Simulation summary

- Sc4BiS3 [I4/mmm], -2% uniaxial strain along [110]: DFT (r2SCAN) volume 20.2 Å³ per atom
- orthorhombic Nb2 Pt1 Ta3 [Cmmm]: DFT-PBEsol volume 17.0 Å³ per atom